Al6SbAs5 (space group P3m1); PET-OMat-S (machine-learned potential); cell volume per atom: 24.6 Å³/atom
gamma′-Ni3Al (space group Pm-3m); SevenNet-l3i5 (machine-learned potential); cell volume per atom: 11.2 Å³/atom
ordered Ga0.5Al0.5Sb0.25As0.75 (space group Fmm2), strained +1.8% in shear between [001] and [010]; PBEsol; harmonic mean of the directional hole effective masses: 0.132 mₑ; strain energy E_s: 1.175 meV atom⁻¹; τ_shear: 0.854 GPa
intermetallic RuPdZnPb (space group P4mm), (001) plane strained biaxially by +0.8%; PBEsol; lowest zone-centre optic mode frequency (negative when imaginary): 84.67 cm⁻¹
WCdMgGeO6 (space group R3); PBEsol; cell volume per atom: 12.3 Å³/atom
rutile TiO2 (space group P42/mnm), +1.5% biaxial strain in the (001) plane, other dimensions held; PBEsol; strain energy E_s: 5.842 meV atom⁻¹; average in-plane normal stress (+ tensile, − compressive): 6.489 GPa
CoVP2S6 (space group C2); PBE; maximum spin magnetic moment on a single atom: 2.182 Bohr magnetons
K2SrH2Br2 (space group P4/mmm); PBE+D3(BJ); harmonic mean of the directional hole effective masses: 1.195 mₑ
Sc4Al3N7 (scandium aluminum nitride) (space group Immm), (001) plane strained biaxially by +1.2%; MACE-MPA-0 (machine-learned potential); strain energy E_s: 4.477 meV atom⁻¹; average in-plane normal stress (+ tensile, − compressive): 5.700 GPa
Sn3S2Se4 (space group R3), at 1 GPa; GW (G0W0@PBE); computed direct band gap: 1.290 eV
ordered Mg0.5Zn0.5O (space group Pm), (010) plane strained biaxially by -1%; PBEsol; electron effective mass: 0.26 mₑ
Li2Cs2SiO4 (space group P-1), (100) plane strained biaxially by -1.2%; PET-OMat-S+D3(BJ) (machine-learned potential); cell volume per atom: 15.7 Å³/atom
ordered Sc0.25Ga0.5Al0.25N (space group Cmm2); LDA (remark: doubtful); electron effective mass: 0.42 mₑ
CoPtNi6Si8 (cobalt platinum nickel silicide) (space group Pm); MACE-MPA-0 (machine-learned potential); ΔH_f: -0.53 eV/atom
Al2TaVO8 (aluminum tantalum vanadium oxide) (space group Cm), same cell size and shape as Al2TaNbO8; PBE; computed energy band gap: 2.19 eV
InGa2P3 (indium gallium phosphide) (space group P3m1); GFN1-xTB (tight binding); cell volume per atom: 23.5 Å³/atom